r2SCAN+rVV10 on rev-vdW-DF2 geometries run on adsorbate-free Ti(0001) surface, ordered monolayer of the phosphonic acid C8H19O3P (R-PO(OH)2 → RPO3H* + ½ H2, R = octyl), molecules packed at 3.85 per nm², 2 to a cell (remark: not checked against measurements; r2SCAN+rVV10's magnetism here may be an artefact; a packing with broken molecules is lower, so the layer may not last; without spin, though the layer may be magnetic) finished: SAM formation energy per molecule vs the unfunctionalized surface and gas-phase precursor (negative if exothermic) = -4.71 eV
BEEF-vdW on rev-vdW-DF2 geometries run on uncoated hexagonal La2O3 (0001), ordered monolayer of the amine C12H27N (R-NH2 → RNH2*, R = dodecyl), molecules packed at 4.99 per nm², 2 to a cell (remark: not checked against measurements) finished: SAM formation energy per molecule vs the unfunctionalized surface and gas-phase precursor (negative if exothermic) = -0.38 eV
BEEF-vdW on rev-vdW-DF2 geometries run on adsorbate-free Rh(111) surface, ordered monolayer of the phosphonic acid C6H6F9O3P (R-PO(OH)2 → RPO3H* + ½ H2, R = 1H,1H,2H,2H-perfluorohexyl), molecules packed at 2.68 per nm², 1 to a cell (remark: not checked against measurements) finished: SAM formation energy per molecule vs the unfunctionalized surface and gas-phase precursor (negative if exothermic) = -1.37 eV, work function of the unfunctionalized surface = 5.36 eV
BEEF-vdW on rev-vdW-DF2 geometries run on adsorbate-free Ta(110) surface, ordered monolayer of the thiol C18H38S (R-SH → RS* + ½ H2, R = octadecyl), molecules packed at 5.21 per nm², 2 to a cell (remark: not checked against measurements) finished: SAM formation energy per molecule vs the unfunctionalized surface and gas-phase precursor (negative if exothermic) = -3.27 eV, work function of the unfunctionalized surface = 5.02 eV
BEEF-vdW on rev-vdW-DF2 geometries run on adsorbate-free Nb(110) surface, ordered monolayer of the amine C12H27N (R-NH2 → RNH2*, R = dodecyl), molecules packed at 3.72 per nm², 2 to a cell (remark: not checked against measurements) finished: SAM formation energy per molecule vs the unfunctionalized surface and gas-phase precursor (negative if exothermic) = -1.43 eV, work function of the unfunctionalized surface = 4.67 eV
optB88-vdW on rev-vdW-DF2 geometries run on bare rutile GeO2(110), ordered monolayer of the sulfonic acid C8H18O3S (R-SO3H → RSO3* + H*, R = octyl, H* on a surface anion), 2.8 molecules per nm², 1 per cell (remark: not checked against measurements; sensitive to the slab's thickness) finished: SAM formation energy per molecule vs the unfunctionalized surface and gas-phase precursor (negative if exothermic) = -3.26 eV
optB88-vdW on rev-vdW-DF2 geometries run on adsorbate-free Al(111) surface, ordered monolayer of the thiol C11H25NS (R-SH → RS* + ½ H2, R = 11-aminoundecyl), molecules packed at 4.15 per nm², 2 to a cell (remark: not checked against measurements; a thicker slab binds a little more weakly) finished: SAM formation energy per molecule vs the unfunctionalized surface and gas-phase precursor (negative if exothermic) = -2.56 eV